Simulation summary

We ran DFT (r2SCAN) on GeWO₄ (P2₁/c, No. 14) and found that its mean surface energy of the equilibrium shape is 0.26 J/m², its share of the equilibrium shape on its main form of face is 35 % and its formation energy of a 5 nm particle is -1.879 eV per atom.
When Ti₈Hg₆N₅ (P3̄m1, No. 164) is calculated with DFT (r2SCAN), the mean surface energy of the equilibrium shape is 0.61 J/m², the share of the equilibrium shape on its main form of face is 68 %, the flatness of the equilibrium shape is 3.88, the elongation of the equilibrium shape is 1, the sphericity of the equilibrium shape is 0.66 and the formation energy of a 5 nm particle is -1.002 eV per atom.
When Ti₂Si₃Se (Cmcm, No. 63) is calculated with r²SCAN+rVV10, the mean surface energy of the equilibrium shape is 0.87 J/m², the share of the equilibrium shape on its main form of face is 63 %, the flatness of the equilibrium shape is 3.77, the elongation of the equilibrium shape is 1.06, the sphericity of the equilibrium shape is 0.69 and the formation energy of a 5 nm particle is -0.629 eV per atom.
We ran DFT (r2SCAN) on CaEr₃Co₇Si₇ (P4/nmm, No. 129) and found that its mean surface energy of the equilibrium shape is 0.93 J/m², its share of the equilibrium shape on its main form of face is 72 %, its flatness of the equilibrium shape is 4.75, its elongation of the equilibrium shape is 1, its sphericity of the equilibrium shape is 0.62 and its formation energy of a 5 nm particle is -0.561 eV per atom.
When K₂O₂ (P6̄2m, No. 189) is calculated with DFT (r2SCAN), the mean surface energy of the equilibrium shape is 0.42 J/m², the share of the equilibrium shape on its main form of face is 56 %, the flatness of the equilibrium shape is 1, the elongation of the equilibrium shape is 1.04, the sphericity of the equilibrium shape is 0.93 and the formation energy of a 5 nm particle is -1.094 eV per atom.
We ran r²SCAN+rVV10 on CaGaN (P4/nmm, No. 129) and found that its mean surface energy of the equilibrium shape is 0.88 J/m², its share of the equilibrium shape on its main form of face is 68 %, its flatness of the equilibrium shape is 1, its elongation of the equilibrium shape is 1.35, its sphericity of the equilibrium shape is 0.82 and its formation energy of a 5 nm particle is -0.781 eV per atom.
When Co2Ga4O9 (C2/m) is calculated with DFT (r2SCAN), the mean surface energy of the equilibrium shape is 0.92 J/m², the share of the equilibrium shape on its main form of face is 50 %, the flatness of the equilibrium shape is 1.97, the elongation of the equilibrium shape is 1.04, the sphericity of the equilibrium shape is 0.76 and the formation energy of a 5 nm particle is -1.702 eV per atom.
We ran DFT (r2SCAN) on A15 Fe and found that its mean surface energy of the equilibrium shape is 2.22 J/m², its flatness of the equilibrium shape is 1, its elongation of the equilibrium shape is 1, its sphericity of the equilibrium shape is 0.98 and its formation energy of a 5 nm particle is 0.286 eV per atom. When Fe (bcc, Im-3m) is measured, the mean surface energy is 2.1 J/m².
When BaMgIr (P4/nmm, No. 129) is calculated with r²SCAN+rVV10 (remark: with most of the surface rearranged), the mean surface energy of the equilibrium shape is 0.63 J/m², the share of the equilibrium shape on its main form of face is 53 %, the flatness of the equilibrium shape is 1.8, the elongation of the equilibrium shape is 1, the sphericity of the equilibrium shape is 0.84 and the formation energy of a 5 nm particle is -0.085 eV per atom.
When ScOF (P42/m) is calculated with r²SCAN+rVV10, the mean surface energy of the equilibrium shape is 0.89 J/m², the share of the equilibrium shape on its main form of face is 55 %, the flatness of the equilibrium shape is 1, the elongation of the equilibrium shape is 1.98, the sphericity of the equilibrium shape is 0.84 and the formation energy of a 5 nm particle is -3.963 eV per atom.
When Pt₂Si₃ (P6₃/mmc, No. 194) is calculated with DFT (r2SCAN), the mean surface energy of the equilibrium shape is 1.19 J/m², the share of the equilibrium shape on its main form of face is 35 %, the flatness of the equilibrium shape is 1, the elongation of the equilibrium shape is 1.05, the sphericity of the equilibrium shape is 0.96 and the formation energy of a 5 nm particle is -0.386 eV per atom.
When CdTe2 (Pnnm) is calculated with r²SCAN+rVV10, the mean surface energy of the equilibrium shape is 0.35 J/m², the share of the equilibrium shape on its main form of face is 31 %, the flatness of the equilibrium shape is 1.01, the elongation of the equilibrium shape is 1.03, the sphericity of the equilibrium shape is 0.94 and the formation energy of a 5 nm particle is -0.174 eV per atom.
We ran DFT (r2SCAN) on Ba5ScNb15O23F2 (I4mm) and found that its mean surface energy of the equilibrium shape is 0.68 J/m², its share of the equilibrium shape on its main form of face is 65 %, its flatness of the equilibrium shape is 3.78, its elongation of the equilibrium shape is 1, its sphericity of the equilibrium shape is 0.66 and its formation energy of a 5 nm particle is -2.644 eV per atom.
We ran DFT (r2SCAN) on CsBa₄Nb₅WO₂₀ (Pmmm, No. 47) and found that its mean surface energy of the equilibrium shape is 0.36 J/m², its share of the equilibrium shape on its main form of face is 69 %, its flatness of the equilibrium shape is 4.12, its elongation of the equilibrium shape is 1.06, its sphericity of the equilibrium shape is 0.65 and its formation energy of a 5 nm particle is -2.911 eV per atom.
When ZrRe₂₄Ga₄ (I4̄3m, No. 217) (face: (1 0 0)) is calculated with DFT (r2SCAN), the mean surface energy of the equilibrium shape is 2.68 J/m², the share of the equilibrium shape on its main form of face is 56 %, the flatness of the equilibrium shape is 1, the elongation of the equilibrium shape is 1, the sphericity of the equilibrium shape is 0.94 and the formation energy of a 5 nm particle is 0.285 eV per atom.
When InTaF₆ (R3̄, No. 148) is calculated with DFT (r2SCAN), the mean surface energy of the equilibrium shape is 0.09 J/m², the flatness of the equilibrium shape is 1.11, the elongation of the equilibrium shape is 1, the sphericity of the equilibrium shape is 0.94 and the formation energy of a 5 nm particle is -3.120 eV per atom.